DFT results

Formula; Space group; Case; Functional; Remark; Result
monoclinic ZrO2; P21/c; Ga on Zr's site next to Sc on Zr's site, charge -1, spin 1/2, about C1 symmetry, nucleus: Ga with 6 O at 1.92 to 2.11 Å, part of the defect, 2.11 Å from the atom with the most spin; DD-PBE0 on HSE06 geometries; "this charge is never the stable one; the isotropic part lacks core polarization"; "A_iso(⁶⁹Ga) -53.2 MHz; dipolar hyperfine coupling T(⁶⁹Ga) (A∥ = A_iso + 2T) -0.89 MHz"
additional C atom in a-Ta50N32O18; -; in one cell, at the highest saddle of the easiest endless path, with nearby atoms Ta 2.02, Ta 2.03, Ta 2.16, Ta 2.20 Å away, without zero-point energy; PBEsol on rescaled r2SCAN geometries; "not checked against measurements; a cell of the glass isn't fully settled; the settled glass's own saddles weren't calculated, which makes the barrier unsure; a most stable site has a host atom moved to another place, and a lower one may have been missed; for H in metallic glasses such barriers are mostly above the measured ones; a learned potential made the glass"; activation energy for diffusion Q_d 3.31 eV
amorphous In-Ga-Zn oxide (In:Ga:Zn = 3:2:1); -; "O atom (bonded to 1 In and 2 Ga; 3.35 Å from the defect) at an O vacancy holding one H (charge -1; as H on metal; the missing O was bonded to 1 In, 1 Ga and 1 Zn; nearest metals Zn at 1.9 Å, Ga at 1.9 Å, In at 2.2 Å, Ga at 3.2 Å and In at 3.7 Å)"; HSE06 on r2SCAN geometries; "such values missed their lab check; a learned potential made the glass; metals trap two of the electrons, and in HSE06 such forms are almost never as stable as charge +1"; ¹⁷O quadrupolar coupling constant C_Q 5.46 MHz
amorphous InGaZnO_x (In/Ga/Zn molar ratio 2/1/1); -; O atom (bonded to 2 In and 1 Ga at 1.83 to 2.11 Å), non-defective cell, melt-quench realization 8; HSE06 on r2SCAN geometries; "such values missed their lab check; a learned potential made the glass"; ¹⁷O quadrupolar coupling constant C_Q 5.07 MHz
film of SiO2 on (001) Si0.5Ge0.5 fully strained to Si; -; "O atom (bonded to 2 Si at 1.62 to 1.65 Å with an angle of 150°; 3.2 Å from the defect's centre; 0.7 Å into the amorphous SiO2 from the interface) at a Si dangling bond (backed by three O) (charge 0; spin moment 1 μB; 3.2 Å into the amorphous SiO2 from the interface) in a stack"; PBEsol ΔSCF on HSE06 geometries; "atoms' shifts narrowly missed their lab check; one small model of the interface; the alloy is an ordered stand-in"; "oxygen 1s chemical shift excluding final-state screening, referred to the average photoemission line inside the amorphous SiO2 film without the defect 0.36 eV; final-state term in ΔE_B(O 1s), taking the interior mean of the defect-free amorphous SiO2 as zero -1.01 eV"
amorphous InGaZnO_x (In/Ga/Zn molar ratio 1/2/1); -; Zn atom (bonded to 4 O at 1.91 to 2.10 Å), non-defective cell, melt-quench realization 6; r2SCAN; "such values missed their lab check; a learned potential made the glass"; "⁶⁷Zn quadrupolar coupling constant C_Q 23.5 MHz; η (EFG) 0.57"
free-standing wurtzite (P6_3mc) ZnO(0001) slab with 6 cation layers; -; 4 each of F⁻ and H⁺ adsorbed on the positive and negative surfaces, respectively, per 2×2 cell of 36 Å²; r2SCAN on r2SCAN+rVV10 geometries; "not checked against measurements; the relaxation didn't fully converge; unsure, as the film's gap is nearly or fully closed in r2SCAN+rVV10; without spin, though a triplet is lower in r2SCAN+rVV10; some molecules are loosely bound and turn easily; sensitive to the arrangement of H"; vacuum-level shift on going from the negatively to the positively polarised face 4.62 eV
Mg(Hf) substitutional point defect at the 180° domain wall with (010) wall plane in FE orthorhombic Pca2_1 HfO2; -; tetragonal mode preserved across the wall, polar layers in registry, charge state -2, defect at (0, 0, 0) in the nonpolar parent cell, one defect per 53 Å² of wall, wall motion with O remaining inside its cation tetrahedron; PBEsol on r2SCAN+rVV10 geometries; not checked against measurements; domain-wall motion barrier without the defect, for the same wall area 0.234 eV